{"formula": "Cd3BeTe4", "sg": "P-43m", "case": "gap: HSE06, wavelength: 633, pitch: 285, height: 260", "xc": "Meep, on r2SCAN+rVV10 with the gap of HSE06", "zone efficiency of a planar lens at 633 nm [%]": 58.5}
{"formula": "MgCdZn2S4", "sg": "I-42m", "xc": "Meep, on r2SCAN with the gap of HSE06", "zone efficiency of a planar lens at 633 nm [%]": 43.4}
{"formula": "Ba3Mo2O9", "sg": "R-3c, #167", "xc": "Meep, on r2SCAN with the gap of HSE06", "zone efficiency of a planar lens at 633 nm [%]": 35.7}
{"formula": "BiGeTe3", "sg": "R-3, #148", "xc": "Meep, on r2SCAN+rVV10 with the gap of HSE06", "zone efficiency of a planar lens at 633 nm [%]": 9.4}
{"formula": "O6PbSrTi2", "sg": "Amm2, #38", "case": "gap: HSE06, wavelength: 633, pitch: 285, height: 316", "xc": "Meep, on r2SCAN with the gap of HSE06", "zone efficiency of a planar lens at 633 nm [%]": 52}
{"formula": "AlCdSbSe", "sg": "R3m, #160", "xc": "Meep, on r2SCAN+rVV10 with the gap of HSE06", "zone efficiency of a planar lens at 633 nm [%]": 45.8}